Calculated properties

Al6Ag6La (space group C2/m, No. 12) was studied in r2SCAN, where its density of states within about 0.4 eV of the Fermi level equals 0.299 states/eV per atom. Hg2MgSSe2(010) surface (space group Cmc21, No. 36) (10.9 Å film) was studied in optB86b-vdW, where its ionization potential equals 5.77 eV. Within HISS, Heusler InCu2Y(110) surface (4.6 Å film) is found to have a work function of 3.38 eV. Within HSE06+D3(BJ), a neutral sulfur-on-tellurium antisite (site 1 of 2) in TeS (space group P212121, No. 19) (32-atom cell) is found to have a calculated widest gap near the Fermi level of 1.517 eV and a calculated gap between filled and empty levels of 1.517 eV. Within BEEF-vdW, Ag substituting for Al in MnAl (space group Pm-3m) (1 in 16) is found to have a density of states within about 0.4 eV of the Fermi level of 0.893 states/eV per atom, a spin polarisation near the Fermi level of -30.15 %, a net spin moment of the cell of 43.73 μB and a largest spin moment on one atom of 2.869 μB. Within PBEsol, Ni2CeGe2 (space group I4/mmm, No. 139) is found to have a spin polarisation near the Fermi level of 13.29 % and a largest spin moment on one atom of 0.183 μB. A sheet of Mo3S2Se4 (space group Cm) (2 layers) was studied in rVV10, where its calculated smallest direct gap equals 1.125 eV. Within PBEsol, a neutral N interstitial in Mg2YPd5 (space group I4/mmm) (32-atom cell, from the pure elements) is found to have a formation energy of 0.88 eV. Within r2SCAN, Ag2InGaTe4 (space group I-42m) is found to have a formation energy of -0.34 eV per atom. Chromium incorporated on the gold sublattice in CuAu3 (space group Pm-3m, No. 221) (16.7% Cr) was studied in LDA, where its density of states within about 0.4 eV of the Fermi level equals 0.373 states/eV per atom, its spin polarisation near the Fermi level equals 7.12 %, its net spin moment of the cell equals 4.296 μB and its largest spin moment on one atom equals 3.311 μB. Mo substituting for V (15-fold site) in V6Cr7 (space group R-3m) (1 in 24) was studied in HSE06, where its density of states within about 0.4 eV of the Fermi level equals 0.611 states/eV per atom. Within r2SCAN, a neutral zinc vacancy defect in Al6Zn2Sr (space group P4/mmm, No. 123) (36-atom cell) is found to have a density of states within about 0.4 eV of the Fermi level of 0.397 states/eV per atom.